Relaxed structures from a DFT study of these cases:
- Pt on Si's site with added H near the interface of Si3N4 on Si(001)
- Pt on Si's site near the interface of Si3N4 on Si(001)

They can include metastable forms and reference structures, such as a clean host or a free molecule. Learned potentials proposed many of the starting structures, and made any amorphous part.

A periodic cell (H18N72PtSi162, charge +2), relaxed in HSE06:
253
Lattice="11.5491 0 0 0 11.5491 0 0.5542 0.4135 28.1478" pbc="T T T"
N 6.872 3.526 0.038
Si 6.565 8.94 0.039
N 11.418 5.007 0.106
N 6.552 10.628 0.122
H 0.09 5.983 0.25
N 4.05 3.942 0.463
N 4.159 0.216 0.572
Si 9.714 0.448 0.803
Si 9.934 4.542 0.983
Si 9.726 8.466 0.965
Si 2.496 3.462 1.145
Si 5.649 3.797 1.216
Si 2.553 11.518 1.239
Si 2.824 7.719 1.353
Si 5.644 11.405 1.413
Si 5.218 7.827 1.561
Si 9.969 2.357 2.223
Si 2.133 5.653 2.352
Si 9.78 6.382 2.373
Si 5.893 5.8 2.517
Si 9.638 10.196 2.488
Si 5.993 1.909 2.579
Si 2.171 9.636 2.59
Si 2.274 1.803 2.707
Si 5.722 9.672 2.939
Si 8.039 2.149 3.73
Si 0.188 6.042 3.705
Si 0.203 2.136 3.793
Si 7.885 6.04 3.774
Si 0.101 9.871 3.778
Si 3.972 5.762 3.892
Si 7.834 9.838 3.962
Si 4.15 1.921 4.061
Si 3.845 9.728 4.231
Si 0.181 4.098 5.115
Si 7.933 4.069 5.12
Si 0.163 0.213 5.203
Si 7.898 0.26 5.235
Si 0.165 7.909 5.151
Si 7.859 7.871 5.25
Si 4.049 3.918 5.305
Si 3.952 7.687 5.322
Si 4.006 0.115 5.504
Si 9.829 4.048 6.526
Si 9.81 0.167 6.618
Si 2.063 4.021 6.563
Si 6.023 4.022 6.562
Si 2.02 7.831 6.616
Si 5.934 7.823 6.602
Si 9.811 7.835 6.573
Si 2.01 0.19 6.696
Si 6.015 0.174 6.692
Si 9.809 2.145 7.93
Si 2.036 2.146 7.986
Si 5.976 2.14 7.98
Si 2.053 5.917 7.964
Si 5.967 5.917 7.965
Si 9.811 5.92 7.969
Si 5.972 9.739 7.975
Si 9.804 9.749 7.965
Si 2.062 9.75 7.976
Si 4.005 2.147 9.291
Si 7.9 2.144 9.326
Si 7.87 5.928 9.338
Si 4.007 5.95 9.287
Si 4.015 9.745 9.298
Si 11.69 2.144 9.359
Si 11.726 5.91 9.362
Si 7.876 9.71 9.35
Si 11.718 9.717 9.364
Si 4.012 0.164 10.563
Si 7.9 0.17 10.59
Si 11.698 0.164 10.616
Si 3.993 4.063 10.678
Si 4.009 7.829 10.711
Si 7.866 4.039 10.751
Si 11.72 4.033 10.778
Si 7.858 7.797 10.765
Si 11.729 7.794 10.77
Si 2.106 11.704 11.925
Si 5.939 11.719 11.887
Si 9.792 11.658 11.971
Si 2.152 4.086 12.144
Si 5.864 4.09 12.09
Si 9.791 4.072 12.114
Si 2.127 7.804 12.147
Si 5.897 7.799 12.127
Si 9.79 7.768 12.117
Si 2.146 2.037 13.314
Si 5.866 2.055 13.27
Si 9.798 2.052 13.255
Si 2.06 9.841 13.33
Si 5.979 9.853 13.278
Si 9.79 9.748 13.35
Si 5.854 5.904 13.632
Si 9.79 5.916 13.614
Si 2.144 5.925 13.67
Si 7.829 2.015 14.547
Si 4.039 10.102 14.537
Si 11.733 2.018 14.61
Pt 4.02 2.325 14.714
Si 7.864 9.734 14.675
Si 11.694 9.78 14.709
Si 7.804 5.854 14.948
Si 11.744 5.933 15.01
Si 4.011 5.987 15.233
Si 7.875 11.714 15.917
Si 4.005 0.422 16.037
Si 4.103 8.312 15.964
Si 11.613 11.723 16.014
Si 7.84 3.744 16.082
Si 11.705 3.794 16.097
Si 7.769 7.885 16.16
Si 11.816 7.997 16.25
H 9.602 9.829 17.13
Si 9.681 0.686 17.303
Si 9.78 3.146 17.296
Si 9.732 8.341 17.321
Si 1.955 0.282 17.385
Si 3.971 4.278 17.403
Si 5.892 8.579 17.438
Si 2.332 8.719 17.371
Si 6.054 11.753 17.361
Si 6.195 3.214 17.694
Si 1.74 3.308 17.773
N 6.028 10.186 18.141
N 2.12 10.29 18.227
N 6.307 1.56 18.464
N 1.595 1.652 18.485
N 2.751 7.433 18.495
N 5.617 7.42 18.705
N 9.795 3.996 18.877
N 1.27 4.551 18.937
H 11.568 7.211 18.858
H 6.696 10.158 18.918
N 6.684 4.347 18.96
H 6.419 6.852 18.951
N 4 5.048 19.224
Si 4.153 6.871 19.36
N 11.147 9.901 19.423
Si 9.939 11.161 19.417
Si 1.338 7.352 19.501
Si 9.832 8.726 19.629
Si 8.242 4.074 19.702
Si 11.293 4.251 19.779
Si 1.259 10.175 19.773
Si 0.781 1.372 20.07
N 8.773 10.085 20.139
N 10.677 0.878 20.236
Si 6.44 1.685 20.232
Si 5.396 4.273 20.169
Si 2.397 4.896 20.251
H 10.057 1.638 20.49
N 1.658 8.743 20.498
N 7.833 2.632 20.631
N 5.111 2.695 20.685
N 0.518 2.942 20.662
N 1.721 6.348 20.782
N 1.61 11.544 20.798
H 4.038 10.309 20.858
N 9.305 7.766 20.989
H 6.157 8.696 21.019
N 8.4 5.056 21.11
N 4.121 7.119 21.114
N 10.947 5.068 21.283
N 6.009 0.564 21.503
H 6.529 5.785 21.541
Si 2.563 7.732 21.504
N 5.756 5.135 21.588
Si 8.372 9.223 21.618
N 3.114 4.379 21.74
Si 9.604 6.164 21.708
N 6.643 9.232 21.732
N 4.01 10.408 21.872
Si 8.326 3.59 22.015
Si 11.26 3.492 22.06
Si 4.901 1.785 22.16
Si 4.278 5.702 22.194
Si 2.67 11.476 22.229
N 3.186 1.581 22.338
Si 5.719 10.575 22.304
N 9.802 2.764 22.38
H 11.601 8.78 22.523
Si 2.523 3.109 22.809
H 11.032 11.573 22.812
N 11.318 7.955 23.038
N 2.426 8.083 23.089
N 0.847 3.055 23.21
N 8.989 9.54 23.237
N 9.3 6.422 23.431
N 8.018 3.805 23.713
N 5.457 2.022 23.809
Si 9.836 8.084 23.841
N 2.108 10.844 23.791
N 10.905 11.529 23.82
N 8.241 0.941 23.867
Si 9.128 2.405 23.914
N 4.24 5.943 23.889
Si 1.123 7.427 23.925
N 6.074 10.817 24.004
N 1.39 5.785 24.075
H 4.444 7.925 24.239
Si 9.246 11.079 24.195
N 3.116 3.532 24.334
Si 2.68 9.254 24.303
Si 6.606 0.874 24.453
H 0.635 5.274 24.526
Si 8.409 5.323 24.495
Si 2.85 5.196 24.741
N 4.313 8.833 24.671
Si 12.013 2.752 24.84
Si 0.817 11.547 24.774
N 7.056 6.29 24.889
Si 5.506 5.64 25.014
N 10.308 2.525 25.066
Si 4.481 2.786 25.062
N 1.416 8.442 25.303
Si 5.573 9.765 25.292
N 1.32 1.491 25.525
N 10.114 8.405 25.554
N 5.24 4.139 25.776
N 11.971 4.095 25.893
N 8.816 10.832 25.862
N 9.133 4.884 26.02
N 11.915 10.718 26.145
N 6.585 1.001 26.19
N 3.939 1.726 26.308
Si 10.332 3.729 26.255
N 6.992 8.833 26.283
Si 11.678 9.045 26.255
Si 6.779 7.068 26.446
Si 8.831 9.222 26.361
N 2.829 5.328 26.476
N 4.757 10.572 26.518
N 5.199 6.514 26.552
Si 2.324 1.714 26.944
Si 5.047 0.624 27.002
H 4.047 10.031 26.991
Si 8.007 11.931 27.041
Si 4.454 5.056 27.066
Si 1.435 4.569 27.162
H 10.289 3.24 27.634
Si 8.591 5.078 27.688
N 7.794 6.576 27.695
Si 12.005 11.076 27.826
N 9.038 1.319 27.909
N 2.08 3.18 27.937
N 11.607 9.253 28.019
N 2.042 11.886 28
H 7.767 2.973 28.134
H 8.386 7.309 28.075
H 2.999 8.316 28.071
N 8.847 8.992 28.065

A periodic cell (H18N72PtSi162, charge +1, net moment 1 μB), relaxed in HSE06:
253
Lattice="11.5491 0 0 0 11.5491 0 0.5542 0.4135 28.1478" pbc="T T T"
N 6.872 3.531 0.042
Si 6.558 8.945 0.035
N 11.416 5.01 0.119
N 6.55 10.632 0.127
H 0.089 5.987 0.258
N 4.047 3.943 0.475
N 4.157 0.222 0.581
Si 9.711 0.453 0.803
Si 9.927 4.55 0.985
Si 9.717 8.473 0.965
Si 2.493 3.46 1.15
Si 5.648 3.799 1.218
Si 2.55 11.519 1.242
Si 2.824 7.72 1.349
Si 5.643 11.407 1.415
Si 5.217 7.83 1.558
Si 9.967 2.363 2.22
Si 2.132 5.655 2.349
Si 9.776 6.39 2.373
Si 5.892 5.805 2.514
Si 9.635 10.203 2.487
Si 5.993 1.912 2.579
Si 2.171 9.636 2.587
Si 2.272 1.804 2.71
Si 5.72 9.673 2.938
Si 8.039 2.155 3.725
Si 0.188 6.048 3.698
Si 0.202 2.143 3.788
Si 7.883 6.046 3.771
Si 0.102 9.876 3.769
Si 3.971 5.767 3.889
Si 7.831 9.843 3.957
Si 4.151 1.926 4.06
Si 3.844 9.732 4.229
Si 0.183 4.105 5.109
Si 7.934 4.075 5.115
Si 0.17 7.916 5.14
Si 0.166 0.218 5.192
Si 7.898 0.266 5.226
Si 7.86 7.878 5.243
Si 4.051 3.923 5.303
Si 3.953 7.692 5.32
Si 4.008 0.119 5.5
Si 9.831 4.054 6.518
Si 9.813 0.172 6.6
Si 2.063 4.027 6.559
Si 6.026 4.028 6.557
Si 2.02 7.838 6.609
Si 5.938 7.83 6.595
Si 9.816 7.843 6.557
Si 2.011 0.197 6.686
Si 6.019 0.18 6.684
Si 9.814 2.145 7.913
Si 9.811 9.758 7.945
Si 2.038 2.15 7.979
Si 5.982 2.143 7.973
Si 2.053 5.925 7.957
Si 5.974 5.925 7.957
Si 9.817 5.934 7.951
Si 5.979 9.747 7.967
Si 2.063 9.759 7.967
Si 7.912 2.144 9.313
Si 11.688 2.145 9.346
Si 4.01 2.15 9.279
Si 7.885 5.939 9.323
Si 4.011 5.959 9.273
Si 7.891 9.719 9.332
Si 11.716 9.729 9.349
Si 4.02 9.754 9.284
Si 11.722 5.921 9.351
Si 4.02 0.17 10.556
Si 7.917 0.171 10.58
Si 11.701 0.169 10.613
Si 7.889 4.047 10.722
Si 4.001 4.07 10.656
Si 4.015 7.841 10.695
Si 7.872 7.812 10.747
Si 11.714 4.037 10.755
Si 11.727 7.811 10.753
Si 2.112 11.715 11.916
Si 5.956 11.722 11.868
Si 5.897 4.089 12.037
Si 9.8 11.665 11.976
Si 2.141 4.087 12.097
Si 9.798 4.069 12.11
Si 2.124 7.826 12.12
Si 5.912 7.819 12.101
Si 9.796 7.777 12.113
Si 5.844 2.071 13.227
Si 2.186 2.061 13.292
Si 9.802 2.055 13.274
Si 2.07 9.853 13.329
Si 5.978 9.864 13.278
Si 9.794 9.752 13.357
Si 2.132 5.932 13.601
Si 5.883 5.908 13.561
Si 9.798 5.92 13.605
Si 7.802 2.019 14.54
Si 11.769 2.026 14.607
Si 4.043 10.089 14.558
Si 7.862 9.738 14.681
Si 11.705 9.779 14.714
Pt 4.037 2.299 14.774
Si 7.806 5.85 14.93
Si 11.76 5.929 14.993
Si 4.019 5.915 15.09
Si 7.86 11.72 15.922
Si 4.11 8.258 15.964
Si 11.633 11.728 16.014
Si 4.003 0.401 16.112
Si 7.857 3.744 16.083
Si 11.724 3.798 16.103
Si 7.771 7.876 16.156
Si 11.837 7.987 16.251
Si 3.979 3.768 16.693
H 9.617 9.814 17.117
Si 9.687 0.689 17.287
Si 9.796 3.158 17.287
Si 9.743 8.325 17.314
Si 1.965 0.263 17.409
Si 2.351 8.692 17.397
Si 6.05 11.732 17.393
Si 5.894 8.544 17.458
Si 6.196 3.214 17.68
Si 1.779 3.314 17.769
N 6.037 10.155 18.156
N 2.116 10.268 18.244
N 1.606 1.65 18.486
N 6.296 1.559 18.472
N 2.767 7.442 18.54
N 5.637 7.397 18.731
H 6.386 6.721 18.838
N 9.807 4 18.872
H 11.588 7.208 18.889
H 6.702 10.115 18.934
N 6.658 4.342 18.961
N 1.327 4.536 18.96
N 4.018 5.105 19.431
Si 4.171 6.842 19.411
N 11.146 9.895 19.427
Si 9.94 11.155 19.404
Si 1.358 7.347 19.54
Si 9.835 8.721 19.625
Si 8.235 4.075 19.687
Si 11.326 4.251 19.775
Si 1.257 10.164 19.79
Si 0.781 1.371 20.067
N 8.77 10.081 20.127
N 10.675 0.873 20.223
Si 6.428 1.703 20.241
Si 5.372 4.309 20.2
Si 2.471 4.909 20.274
H 10.055 1.643 20.446
N 1.65 8.746 20.54
N 7.836 2.632 20.626
N 5.113 2.712 20.711
N 0.505 2.929 20.667
N 1.746 6.349 20.819
N 1.605 11.545 20.807
H 4.015 10.27 20.886
N 9.308 7.769 20.99
N 8.403 5.058 21.096
H 6.13 8.657 21.078
N 4.157 7.177 21.181
N 10.954 5.069 21.28
N 6.002 0.575 21.517
Si 2.583 7.737 21.533
H 6.532 5.791 21.611
Si 8.365 9.226 21.608
N 5.782 5.116 21.666
Si 9.605 6.161 21.698
N 6.639 9.243 21.735
N 3.098 4.386 21.813
N 4.002 10.414 21.895
Si 8.317 3.598 22.007
Si 11.255 3.492 22.058
Si 4.892 1.801 22.171
Si 4.287 5.712 22.218
Si 2.663 11.485 22.24
Si 5.713 10.586 22.306
N 3.178 1.587 22.364
N 9.793 2.773 22.384
H 11.602 8.756 22.499
Si 2.513 3.117 22.841
H 11.026 11.578 22.817
N 11.312 7.958 23.05
N 2.414 8.089 23.117
N 0.832 3.054 23.223
N 8.982 9.548 23.233
N 9.286 6.428 23.425
N 8.011 3.813 23.712
N 5.447 2.033 23.826
Si 9.825 8.091 23.834
N 2.097 10.851 23.805
N 10.894 11.537 23.824
N 8.23 0.95 23.874
Si 9.118 2.416 23.912
N 4.225 5.951 23.921
Si 1.113 7.432 23.941
N 6.065 10.825 24.013
N 1.373 5.793 24.109
Si 9.235 11.085 24.191
H 4.427 7.929 24.262
Si 2.668 9.261 24.318
N 3.09 3.53 24.38
Si 6.596 0.883 24.457
Si 8.399 5.33 24.489
H 0.616 5.281 24.552
N 4.3 8.838 24.695
Si 12 2.754 24.849
Si 2.839 5.203 24.758
Si 0.803 11.551 24.781
N 7.047 6.294 24.899
Si 5.497 5.641 25.027
N 10.293 2.528 25.074
Si 4.471 2.792 25.079
N 1.405 8.448 25.323
Si 5.564 9.773 25.296
N 1.303 1.492 25.54
N 10.102 8.408 25.554
N 5.236 4.141 25.796
N 11.958 4.091 25.913
N 8.807 10.836 25.862
N 9.124 4.894 26.019
N 6.58 1.007 26.198
N 11.894 10.724 26.151
N 3.932 1.726 26.322
Si 10.316 3.733 26.258
N 6.986 8.837 26.29
Si 11.663 9.05 26.259
Si 8.822 9.226 26.359
N 2.821 5.336 26.498
Si 6.773 7.071 26.453
N 4.76 10.574 26.535
N 5.196 6.517 26.573
Si 2.315 1.716 26.949
Si 5.044 0.629 27.009
H 4.037 10.038 26.992
Si 8.002 11.934 27.041
Si 4.447 5.061 27.078
Si 1.428 4.57 27.173
H 10.255 3.248 27.639
Si 8.588 5.085 27.686
N 7.791 6.583 27.703
Si 11.998 11.079 27.83
N 9.032 1.32 27.914
N 2.074 3.179 27.948
N 11.601 9.257 28.025
N 2.036 11.886 28.006
H 7.765 2.978 28.133
H 8.388 7.315 28.075
H 2.997 8.316 28.068
N 8.842 8.998 28.066

A periodic cell (H18N72PtSi162), relaxed in HSE06:
253
Lattice="11.5491 0 0 0 11.5491 0 0.5542 0.4135 28.1478" pbc="T T T"
N 6.871 3.529 0.036
Si 6.558 8.943 0.032
N 11.412 5.008 0.115
N 6.549 10.63 0.122
H 0.092 5.981 0.265
N 4.046 3.937 0.471
N 4.156 0.22 0.577
Si 9.709 0.451 0.801
Si 9.925 4.548 0.982
Si 9.716 8.471 0.961
Si 2.492 3.457 1.147
Si 5.647 3.795 1.214
Si 2.549 11.516 1.238
Si 2.824 7.717 1.342
Si 5.643 11.405 1.412
Si 5.216 7.827 1.552
Si 9.965 2.361 2.216
Si 2.132 5.652 2.341
Si 9.775 6.387 2.367
Si 5.891 5.8 2.507
Si 9.634 10.201 2.48
Si 5.993 1.909 2.575
Si 2.173 9.633 2.579
Si 2.272 1.8 2.706
Si 5.719 9.67 2.932
Si 8.038 2.151 3.722
Si 0.189 6.044 3.689
Si 0.202 2.14 3.784
Si 7.881 6.04 3.763
Si 0.104 9.874 3.76
Si 3.971 5.762 3.883
Si 7.831 9.839 3.949
Si 4.15 1.921 4.057
Si 3.845 9.727 4.224
Si 0.183 4.102 5.102
Si 7.935 4.071 5.109
Si 0.173 7.912 5.125
Si 0.167 0.214 5.185
Si 7.899 0.26 5.22
Si 7.861 7.872 5.23
Si 4.051 3.92 5.299
Si 3.954 7.687 5.313
Si 4.009 0.113 5.495
Si 9.832 4.051 6.511
Si 9.82 7.836 6.536
Si 9.815 0.165 6.593
Si 2.062 4.023 6.554
Si 6.028 4.023 6.552
Si 2.018 7.832 6.599
Si 5.942 7.824 6.584
Si 2.011 0.191 6.681
Si 6.021 0.173 6.678
Si 9.817 2.141 7.902
Si 9.82 5.937 7.937
Si 9.815 9.741 7.926
Si 2.038 2.144 7.973
Si 5.986 2.137 7.967
Si 2.051 5.923 7.951
Si 5.979 5.923 7.95
Si 2.062 9.749 7.958
Si 5.985 9.737 7.957
Si 4.012 2.143 9.27
Si 7.919 2.138 9.303
Si 11.686 2.139 9.338
Si 7.894 5.939 9.313
Si 11.718 5.918 9.345
Si 4.013 5.956 9.261
Si 4.022 9.741 9.267
Si 7.904 9.707 9.315
Si 11.711 9.721 9.338
Si 4.023 11.7 10.534
Si 7.928 0.154 10.559
Si 11.7 0.157 10.599
Si 4.006 4.07 10.64
Si 7.896 4.048 10.707
Si 11.715 4.037 10.745
Si 4.017 7.834 10.689
Si 7.873 7.808 10.744
Si 11.73 7.807 10.752
Si 5.973 11.712 11.829
Si 2.108 11.713 11.886
Si 5.911 4.07 12.008
Si 9.802 11.666 11.971
Si 2.139 4.07 12.073
Si 9.8 4.056 12.104
Si 2.129 7.824 12.122
Si 5.91 7.816 12.104
Si 9.797 7.774 12.113
Si 5.771 2.047 13.17
Si 2.271 2.045 13.253
Si 9.801 2.048 13.29
Si 2.085 9.861 13.322
Si 5.965 9.872 13.271
Si 9.795 9.753 13.356
Si 5.879 5.886 13.547
Si 2.142 5.914 13.589
Si 9.8 5.908 13.601
Si 7.749 2.013 14.507
Si 11.822 2.019 14.575
Si 4.043 10.126 14.579
Si 7.854 9.744 14.674
Si 11.715 9.782 14.706
Pt 4.057 2.323 14.779
Si 7.802 5.837 14.923
Si 11.77 5.914 14.986
Si 4.022 5.886 15.093
Si 7.841 11.729 15.919
Si 4.11 8.26 15.951
Si 11.655 11.734 16.008
Si 4.002 0.444 16.147
Si 7.836 3.726 16.076
Si 11.745 3.778 16.099
Si 7.765 7.871 16.143
Si 11.844 7.98 16.239
Si 3.974 3.688 16.726
H 9.621 9.807 17.113
Si 9.691 0.686 17.264
Si 9.796 3.154 17.269
Si 9.743 8.316 17.298
Si 1.982 0.26 17.419
Si 2.356 8.689 17.397
Si 6.035 11.729 17.404
Si 5.892 8.542 17.454
Si 6.174 3.217 17.691
Si 1.796 3.309 17.785
N 6.047 10.146 18.164
N 2.115 10.258 18.255
N 1.597 1.641 18.502
N 6.305 1.554 18.486
N 2.768 7.445 18.551
N 5.642 7.393 18.733
H 6.367 6.686 18.795
N 9.806 3.996 18.867
H 11.587 7.204 18.897
H 6.75 10.104 18.909
N 6.662 4.347 18.971
N 1.328 4.535 18.974
Si 4.175 6.849 19.418
N 11.141 9.892 19.427
Si 9.934 11.153 19.386
N 4.022 5.119 19.462
Si 1.357 7.347 19.546
Si 9.832 8.716 19.611
Si 8.237 4.072 19.684
Si 11.324 4.246 19.773
Si 1.251 10.16 19.789
Si 0.768 1.364 20.066
N 8.762 10.074 20.112
N 10.661 0.861 20.23
Si 6.429 1.704 20.241
Si 5.377 4.317 20.208
Si 2.473 4.915 20.28
H 10.041 1.635 20.435
N 7.838 2.632 20.632
N 1.639 8.746 20.552
N 5.117 2.719 20.72
N 0.491 2.92 20.669
N 1.746 6.353 20.829
N 1.594 11.54 20.815
H 4.008 10.261 20.888
N 9.31 7.769 20.989
N 8.404 5.057 21.096
H 6.136 8.674 21.057
N 4.16 7.19 21.192
N 10.953 5.068 21.28
N 6 0.578 21.522
Si 2.583 7.741 21.535
H 6.527 5.802 21.622
Si 8.365 9.226 21.595
N 5.786 5.119 21.682
Si 9.604 6.16 21.693
N 6.638 9.244 21.733
N 3.093 4.388 21.823
N 3.999 10.414 21.895
Si 8.314 3.6 22.006
Si 11.251 3.491 22.056
Si 4.89 1.804 22.17
Si 4.285 5.717 22.218
Si 2.658 11.485 22.235
Si 5.712 10.587 22.301
N 3.176 1.586 22.367
N 9.79 2.777 22.392
H 11.602 8.739 22.474
Si 2.51 3.117 22.841
H 11.023 11.58 22.812
N 11.312 7.96 23.052
N 2.413 8.089 23.122
N 0.828 3.054 23.224
N 8.98 9.55 23.227
N 9.283 6.429 23.423
N 8.006 3.814 23.715
N 5.443 2.033 23.828
Si 9.822 8.093 23.826
N 2.096 10.851 23.807
N 10.892 11.538 23.82
N 8.227 0.951 23.874
Si 9.114 2.418 23.914
N 4.221 5.953 23.925
Si 1.111 7.433 23.942
N 6.063 10.823 24.011
N 1.368 5.794 24.114
Si 9.232 11.085 24.185
H 4.423 7.929 24.261
Si 2.666 9.263 24.318
N 3.085 3.528 24.384
Si 6.592 0.882 24.454
Si 8.397 5.332 24.485
H 0.611 5.281 24.552
N 4.298 8.836 24.698
Si 11.996 2.752 24.847
Si 2.836 5.202 24.758
Si 0.8 11.55 24.777
N 7.044 6.293 24.899
Si 5.494 5.64 25.026
N 10.289 2.525 25.077
Si 4.468 2.792 25.078
N 1.403 8.449 25.325
Si 5.562 9.772 25.293
N 1.3 1.49 25.54
N 10.099 8.407 25.549
N 5.234 4.14 25.796
N 11.955 4.088 25.913
N 8.805 10.835 25.858
N 9.124 4.896 26.017
N 11.888 10.725 26.148
N 6.578 1.006 26.196
N 3.93 1.724 26.32
Si 10.314 3.732 26.257
N 6.984 8.835 26.286
Si 11.659 9.05 26.256
Si 8.82 9.225 26.354
N 2.819 5.336 26.499
Si 6.771 7.07 26.451
N 4.76 10.573 26.533
N 5.195 6.515 26.574
Si 2.313 1.713 26.946
Si 5.043 0.628 27.007
H 4.037 10.037 26.99
Si 8 11.932 27.037
Si 4.445 5.059 27.077
Si 1.427 4.567 27.172
H 10.252 3.247 27.638
Si 8.587 5.084 27.684
N 7.789 6.582 27.701
Si 11.996 11.078 27.826
N 9.031 1.318 27.909
N 2.072 3.176 27.945
N 11.599 9.256 28.021
N 2.035 11.882 28.001
H 7.765 2.976 28.127
H 8.386 7.313 28.074
H 2.997 8.315 28.061
N 8.841 8.996 28.061
